Computed values

Within MS2, ZB gallium arsenide (under uniaxial strain of +1.2% in the [111] direction) is found to have a strain-induced change in total energy of 1.423 meV atom⁻¹ and a uniaxial stress (+ tensile, − compressive) of 1.609 GPa.